{"compound": "Ag2ZnSiSe4", "space_group": "I-4", "method": "MACE-MPA-0 (machine-learned potential)", "arithmetic mean of the Voigt and Reuss shear moduli [GPa]": 13.56, "VRH-averaged elastic modulus E [GPa]": 37.26, "C11 [GPa]": 69.68, "C12 [GPa]": 45.87, "C13 [GPa]": 41.73, "C33 [GPa]": 52.83}
{"compound": "Hf₂ZrSnO₈", "space_group": "Cm", "method": "DFT-r2SCAN", "arithmetic mean of the Voigt and Reuss shear moduli [GPa]": 46.84, "VRH-averaged elastic modulus E [GPa]": 129.7, "mixing energy relative to HfZrO₄ and HfSnO₄ in the C2/m structure [meV/atom]": 4.287, "ν_VRH": 0.384, "longitudinal sound speed in the polycrystalline material [km s⁻¹]": 6.027, "aggregate shear-wave velocity VS [km s⁻¹]": 2.615}
{"compound": "CuAu-ordered InGaSb₂", "method": "SevenNet-l3i5 (machine-learned potential)", "arithmetic mean of the Voigt and Reuss shear moduli [GPa]": 14.84, "VRH-averaged elastic modulus E [GPa]": 38.64, "mixing energy relative to InSb and GaSb in the F4̄3m structure [meV/atom]": -1.185, "ν_VRH": 0.302, "longitudinal sound speed in the polycrystalline material [km s⁻¹]": 3.121, "aggregate shear-wave velocity VS [km s⁻¹]": 1.663}
{"compound": "Ni₃Ir", "space_group": "Pm3̄m", "method": "SevenNet-l3i5 (machine-learned potential)", "arithmetic mean of the Voigt and Reuss shear moduli [GPa]": 95.78, "VRH-averaged elastic modulus E [GPa]": 255.2, "ΔE_mix vs. Fm3̄m Ir and Fm3̄m Ni [meV/atom]": 53.24, "ν_VRH": 0.333, "longitudinal sound speed in the polycrystalline material [km s⁻¹]": 5.393, "aggregate shear-wave velocity VS [km s⁻¹]": 2.701}
{"compound": "In₃Ga₃Sb₅As", "space_group": "Cm", "method": "DFT-PBEsol", "arithmetic mean of the Voigt and Reuss shear moduli [GPa]": 25.07, "VRH-averaged elastic modulus E [GPa]": 64.14, "max. Γ phonon freq. (computed cell) [1/cm]": 225.5, "mixing energy relative to InGaSb₂ and InGaAs₂ in the R3m structure [meV/atom]": -4.090, "ν_VRH": 0.279, "Vickers hardness predicted by an empirical model [GPa]": 3.785}
{"compound": "Cd₆Te₃SSe₂", "space_group": "Cm", "method": "SevenNet-l3i5 (machine-learned potential)", "arithmetic mean of the Voigt and Reuss shear moduli [GPa]": 12.53, "VRH-averaged elastic modulus E [GPa]": 33.92, "max. Γ phonon freq. (computed cell) [1/cm]": 234.1, "mixing energy relative to Cd₃S₂Se and Cd₃Te₂Se in the Cm structure [meV/atom]": 8.037, "ν_VRH": 0.354, "longitudinal sound speed in the polycrystalline material [km s⁻¹]": 3.222}
{"compound": "Sc₄AlN₅", "space_group": "C2/m", "method": "DFT-PBEsol", "arithmetic mean of the Voigt and Reuss shear moduli [GPa]": 159.7, "VRH-averaged elastic modulus E [GPa]": 384.8, "ν_VRH": 0.205, "longitudinal sound speed in the polycrystalline material [km s⁻¹]": 9.971, "aggregate shear-wave velocity VS [km s⁻¹]": 6.074, "Debye temperature from elastic constants [K]": 908.7}
{"compound": "InGaNAs", "space_group": "P3m1", "method": "PET-OMat-S (machine-learned potential)", "arithmetic mean of the Voigt and Reuss shear moduli [GPa]": 36.17, "VRH-averaged elastic modulus E [GPa]": 94.19, "C11 [GPa]": 142.8, "C12 [GPa]": 52.51, "C13 [GPa]": 39.23, "C33 [GPa]": 166.3}